Within GFN1-xTB (tight binding), Sn4SiGe3 (Cm, #8) ([001] axis strained uniaxially by +1%) is found to have a lowest zone-center optical phonon frequency (negative if imaginary) of 31.37 1/cm.
Within r²SCAN, the cadmium mercury zinc sulfide CdHgZn2S4 (R3m, #160) ([11-20] axis strained uniaxially by -1.5%) is found to have a lowest zone-center optical phonon frequency (negative if imaginary) of 24.04 1/cm.
Within HSE, Cu2ZnSnS4 (I-4) is found to have a lowest zone-center optical phonon frequency (negative if imaginary) of 75.07 1/cm.
Hg3ZnSeTe3 (Pmm2) (+1.6% biaxial strain in the (001) plane) was studied in r²SCAN, where its lowest zone-center optical phonon frequency (negative if imaginary) equals 18.81 1/cm.
CaMgSeS (Amm2, #38) ([010] axis strained uniaxially by -3.6%) was studied in MACE-MPA-0 (machine-learned potential), where its lowest zone-center optical phonon frequency (negative if imaginary) equals -139.6 1/cm.
mitrofanovite Pt3Te4 was studied in rVV10, where its lowest zone-center optical phonon frequency (negative if imaginary) equals 31.39 1/cm.
the potassium copper oxide KCuO (I4/mmm, #139) (biaxially strained by +3% in the (001) plane) was studied in GGA-PBEsol, where its lowest zone-center optical phonon frequency (negative if imaginary) equals 64.33 1/cm.
Within r²SCAN, the magnesium yttrium oxide MgY3O (Pm-3m, #221) is found to have a lowest zone-center optical phonon frequency (negative if imaginary) of 130.9 1/cm.
Cs3Sc2AlSb3H3 (R3, #146) was studied in r²SCAN, where its lowest zone-center optical phonon frequency (negative if imaginary) equals 39.92 1/cm, its mean clamped-ion dielectric constant equals 5.809 and its orientationally averaged refractive index in the long-wavelength limit equals 2.410.
Within HSE, A15 Cr3Si (biaxially strained by -3% in the (111) plane) is found to have a lowest zone-center optical phonon frequency (negative if imaginary) of 227.8 1/cm.
Within r²SCAN, the calcium arsenide CaAs2 (P21/m, #11) (remark: doubtful: differences from other cells or methods may come from unequal k-meshes, smearings or other settings) is found to have a lowest zone-center optical phonon frequency (negative if imaginary) of 74.18 1/cm.
Within MACE-MPA-0 (machine-learned potential), the Mn-Au compound MnAu5 (P-62m, #189) is found to have a lowest zone-center optical phonon frequency (negative if imaginary) of 45.46 1/cm.